Calculated properties

Q: What does r2SCAN meta-GGA give for an O atom (bonded to 1 In and 2 Ga; 3.68 Å from the defect) at an O vacancy (charge 0; the missing O was bonded to 2 In and 1 Zn; nearest metals Zn at 1.6 Å, In at 1.9 Å, In at 2.5 Å, Ga at 3.0 Å and Ga at 3.5 Å) in amorphous InGaZnO4 of low density (4.75 g/cm³) (remark: such values missed their lab check; a learned potential made the glass)?
A: The quadrupole coupling C_Q of ¹⁷O is 5.71 MHz and the field-gradient asymmetry η is 0.52.